DFT results

H-covered Si(001)-(2×1) with unrebonded SB step edges, apart from the reacting sites, reaction Si2H6(g) → SiH3* + SiH3* (dissociative adsorption) at two neighbouring atoms of a step's edge (bare Si and bare Si), 4.73 nm² surface cell / rev-vdW-DF2//r²SCAN+rVV10 (remark: not checked against measurements) / E_ads of the unreacted molecule (negative = bound) -0.38 eV / reaction energy with the separated reactants as the zero of energy, to the product -2.43 eV
a-SiO2, surface OH number density = 4.1 per nm², etch step (*O)2SiF(OH) + HF(g) → (*O)2SiF2 + H2O(g) (HF replacing OH), initial first coordination shell of one Si: F at 1.59 Å and O at 1.59, 1.61, 1.63 Å, in-plane cell area 1.45 nm² / r²SCAN+rVV10 (remark: not checked against measurements; one patch of a glass that a learned potential made; one site of one small amorphous model; the reference surface relaxed to a lower form; the surface is metastable, as it has a lower form) / adsorption energy E_ads prior to reaction, with negative values for exothermic adsorption -0.52 eV / energy change of reaction, separated reactants to products after desorption -0.29 eV / reaction energy from the separated reactants to the adsorbed products, before desorption -0.63 eV / energy to desorb the gaseous product 0.34 eV